First-principles data

r2SCAN predicts that ordered PtSn₀.₅Si₀.₅ in Pmn2₁ (ε_biax = +2% in the (001) plane) has an average DOS within approximately ±0.2 eV of the Fermi level of 0.283 states/eV per atom and a half-trace of the in-plane stress tensor (compression negative) of 3.667 GPa.

MS2 gives NaIn in Pmmn an average DOS within approximately ±0.2 eV of the Fermi level of 0.360 states/eV per atom.

rVV10 predicts that WMoSe6 in Amm2 has an average DOS within approximately ±0.2 eV of the Fermi level of 0.512 states/eV per atom, a Hill shear modulus of 20.75 GPa and a Young's modulus E in the Hill approximation of 51.93 GPa.

LDA gives the magnesium cadmium telluride MgCd₂Te₃ in Immm (remark: doubtful) an average DOS within approximately ±0.2 eV of the Fermi level of 0.321 states/eV per atom.

PBE predicts that TiPtS2Se2 in P-3m1 (remark: doubtful) has an average DOS within approximately ±0.2 eV of the Fermi level of 0.321 states/eV per atom.

PBE predicts that Ti2CdPb in Pmmm (+1.5% biaxial strain in the (001) plane, other dimensions held) has an average DOS within approximately ±0.2 eV of the Fermi level of 0.894 states/eV per atom, a Fermi-surface average of vF of 3.010 10⁵ m/s, a ΔE vs. the undeformed cell of 5.563 meV/atom and a half-trace of the in-plane stress tensor (compression negative) of 2.888 GPa.

PBE+D3(BJ) gives the molybdenum arsenide MoAs₂ in I4/mmm an average DOS within approximately ±0.2 eV of the Fermi level of 0.677 states/eV per atom and a Fermi-surface average of vF of 5.567 10⁵ m/s.

PBE+D3 gives the barium nitride Ba₃N in P6₃/mcm (+1% strain along [0001], no Poisson relaxation) an average DOS within approximately ±0.2 eV of the Fermi level of 0.718 states/eV per atom, a ΔE vs. the undeformed cell of 0.786 meV/atom and a uniaxial stress (+ tensile, − compressive) of 0.516 GPa.

rSCAN gives intermetallic NaYBi in I4/mmm (ε_biax = -4.5% in the (001) plane) an average DOS within approximately ±0.2 eV of the Fermi level of 0.542 states/eV per atom.

PBE gives In2SbAlN4 in I-4 (on the lattice of In2GaAlN4) an average DOS within approximately ±0.2 eV of the Fermi level of 0.163 states/eV per atom.

rSCAN predicts that Sn₂GeC in P4̄m2 ((001) biaxial strain, ε∥ = +2%, ε⊥ = 0) has an average DOS within approximately ±0.2 eV of the Fermi level of 0.093 states/eV per atom.

r2SCAN predicts that alpha-Zr (external pressure of 8 GPa) has an average DOS within approximately ±0.2 eV of the Fermi level of 0.822 states/eV per atom and a Fermi-surface average of vF of 3.895 10⁵ m/s.

PBE gives the yttrium platinum lead phosphide YPt₂PbP in P4/nmm an average DOS within approximately ±0.2 eV of the Fermi level of 0.441 states/eV per atom.

LDA gives SnGeS₂Te₂ in Pm an average DOS within approximately ±0.2 eV of the Fermi level of 0.395 states/eV per atom.

r2SCAN gives ordered Hf₀.₅Zr₀.₅N in P4/mmm (uniaxial [110] strain of -1.5%) an average DOS within approximately ±0.2 eV of the Fermi level of 0.307 states/eV per atom and a Fermi-surface average of vF of 10.16 10⁵ m/s.

PBE gives the strontium hafnium niobium oxide Sr₂HfNbO₆ in P4/mmm (+2.25% strain along [001], no Poisson relaxation) an average DOS within approximately ±0.2 eV of the Fermi level of 0.285 states/eV per atom, a ΔE vs. the undeformed cell of 6.508 meV/atom and a uniaxial stress (+ tensile, − compressive) of 6.792 GPa.